When the reaction Ir(C2H4)2(Cp)* → Ir(cyclo[CCHCHCHCH])(C2H4)2* + H* on Ir(211) is calculated with RPBE//rev-vdW-DF2 (remark: this method puts whole depositions too far uphill), the reaction energy E_rxn, non-interacting separate adsorbates is -2.12 eV. When the initial uptake of (1-ethyl-1,4-cyclohexadiene)(ethylbenzene)ruthenium after the inhibitor butanal (100 Pa; a full layer wherever it stays) on Ru(0001) (bare) versus SiOCH, represented by methylated amorphous SiO₂ with 2.8 Si–CH₃ and 1.4 OH per nm² (precursor pressure of 10 Pa) is calculated with transition-state theory on optB88-vdW//r²SCAN+rVV10 (no better than guessing on published processes) (remark: r2SCAN+rVV10 missed its lab check on sticking probabilities; first steps on ideal surfaces, not a film's selectivity; one patch of a glass that a learned potential made; the limits are for a further step that takes 1 s or no time; the slab may have a lower form; this approach missed its lab check on selectivity; uptake on Ru(0001) is rough; uptake on SiOCH may be too low), the minimum log10 ratio of the uptake rate on Ru(0001) to that on SiOCH at 150 °C is -9.3, the minimum log10 ratio of the uptake rate on Ru(0001) to that on SiOCH at 250 °C is -7.1, the minimum log10 ratio of the uptake rate on Ru(0001) to that on SiOCH at 350 °C is -5.6, the upper limit of the log10 uptake-rate ratio Ru(0001)/SiOCH at 150 °C is -7.3, the upper limit of the log10 uptake-rate ratio Ru(0001)/SiOCH at 250 °C is -2.9 and the upper limit of the log10 uptake-rate ratio Ru(0001)/SiOCH at 350 °C is -0.7. When the reactant complex of the gas-phase oxidative addition Ru(chd)(CO)2 + HCl → RuH(chd)Cl(CO)2 (singlet; chd: 1,3-cyclohexadiene) is calculated with ωB97X-D3(BJ), the S − ΣS(free reactants) at 298 K, 1 bar is -130.8 J/(mol K) and the Σq_Hirshfeld (atoms of reactant 1) is -0.16 e. We ran HSE on a v_Zr center in HZO (Pc, no. 7) (polar orthorhombic phase, Hf and Zr in alternate (001) planes, charge -1, spin 1/2, about C1 symmetry, nucleus: Hf with 7 O at 2.06 to 2.38 Å, 3.23 Å from the atom with the most spin) (remark: the state is in doubt) and found that its spin-up minus spin-down electron count in the atom's Voronoi cell is -0.003 electrons and its d contribution to the site's PAW-sphere spin magnetisation is -0.002 electrons.